Simulation summary

* wurtzite ZnO (P63mc), Ag on Zn's site next to Si on Zn's site, charge +1: r²SCAN Bader charge on a single Zn atom at 3.6 Å from the defect centre 1.28 e, Bader charge on a single O atom at 3.7 Å from the defect centre -1.22 e, average net Bader charge of 5 zinc atoms at a distance of 4.3 Å from the defect centre 1.28 e, Bader charge on a single Zn atom at 4.4 Å from the defect centre 1.28 e, average net Bader charge of 2 zinc atoms at a distance of 4.9 Å from the defect centre 1.28 e